DFT results

DFT-LDA gives a β-NbNO(0 0 1) slab (d_slab = 5.1 Å) an EA of 5.51 eV.

As measured, Al (Fm-3m) has a bulk modulus of 70 GPa (approximate). DFT (PBE) gives Al (aluminium) in Fm-3m a bulk elastic modulus of 78 GPa.

WC predicts that a neutral Se vacancy defect (Vac(Se)) (site 1 of 3) in ZnCr2O2Se2 in Cm (28-atom supercell, referenced to the pure elements) (remark: doubtful: it includes the strain energy of another functional's geometry) has a ΔE_f of 2.72 eV.

DFT (PBE) gives ScAl3N4 in P-43m a direction-averaged optical dielectric constant of 5.380, a directionally averaged long-wavelength refractive index of 2.320 and a birefringence (n_e − n_o) of 0.000.

MACE-MPA-0+D3(BJ) (machine-learned potential) predicts that a Bi4PO4Cl(0 1 0) slab in C2/m (d_slab = 3.8 Å) has a surface energy of 0.60 J m⁻².

hybrid DFT (HSE06) predicts that a neutral P-on-In antisite (site 3 of 5) in In5PAs4 in Cm (30-atom cell) has a theoretical energy of the lowest unoccupied state relative to the highest occupied state of 0.060 eV, a total spin moment m_s of the cell of 0.000 μB and a highest spin moment of any atom of 0.000 μB.

DFT (r2SCAN) predicts that Nb3Bi in Pm-3n has a mean atomic volume of 19.2 Å³/atom.

r²SCAN+D3(BJ)-ATM predicts that P substituting for S (next to 1 Mo and 2 Ti) in TiMo2TaS8 in Pmm2 (1 in 32) (remark: doubtful: it includes the strain energy of another functional's geometry) has a substitution energy of 1.48 eV.